DFT results

atomic Ir adsorbed on Ir(111) precovered with 5.8 O per nm², 1.03 nm² cell; RPBE//rev-vdW-DF2 (remark: the same calculation in rev-vdW-DF2 missed its lab check on clean surfaces); formation energy, Ir(s) reference: 1.28 eV; change in E_ads with respect to the pristine surface (positive = less strongly bound): -0.44 eV
CH2CCH adsorbed on the Si-terminated (10-11) surface of hexagonal MoSi2; r²SCAN+rVV10//rev-vdW-DF2 (remark: the same calculation in rev-vdW-DF2 missed its lab check); formation energy with CH4(g) and H2(g) as reference states: 2.97 eV
Ru(cyclo[C(CHCH3)CHCHCHCH])(dmpd) adsorbed on Ru(10-11), dmpd: 2,4-dimethylpentadienyl; r²SCAN+rVV10//rev-vdW-DF2 (remark: the same calculation in rev-vdW-DF2 missed its lab check; close to its periodic image, so may depend on the cell's size; some starts fell apart, so it may be short-lived); energy of formation from Ru(s), CH4(g) and H2(g): 10.98 eV
CH2CC adsorbed on the Mo(321) surface; optB88-vdW//rev-vdW-DF2 (remark: the same calculation in rev-vdW-DF2 missed its lab check); formation energy with CH4(g) and H2(g) as reference states: 2.17 eV
Ru(C2H4)F4 adsorbed on Al-terminated RuAl(100); r²SCAN+rVV10//rev-vdW-DF2 (remark: the same calculation in rev-vdW-DF2 missed its lab check); E_f (vs. Ru(s), CH4(g), HF(g), H2(g)): -3.67 eV
oxygen interstitial in melt-quenched amorphous InGaZnO4 (3 K/ps), peroxide dumbbell when relaxed at charge 0, O–Zn 2.05 Å and O–In 2.24/2.26 Å at one end, O–In 2.13/2.17 Å at the other, εF at CBM, vs. ½O2; HISS (remark: a learned potential made the glass; not checked against measurements, and a related check on crystals missed; one site in one model); energy required to form the defect in charge state 0: 0.86 eV
nitrogen-on-oxygen substitutional defect in amorphous indium-gallium-zinc oxide (In:Ga:Zn molar ratio of 10:1:1), O site, original bond lengths Zn–O 1.97 Å, In–O 2.13 and 2.21 Å, Ga–O 2.15 Å, EF at the CBM, referenced to ½N2 and ½O2; DFT (r2SCAN) (remark: a learned potential made the glass; not checked against measurements, and a related check on crystals missed; one site in one model); energy required to form the defect in charge state +1: 4.86 eV; energy required to form the defect in charge state -1: 4.69 eV
BO on the mixed aluminum/scandium-terminated Al3Sc (111) surface; rev-vdW-DF2 (remark: this method missed its lab check); formation energy taking BH3(g), H2O(g) and H2(g) as reference states: -1.66 eV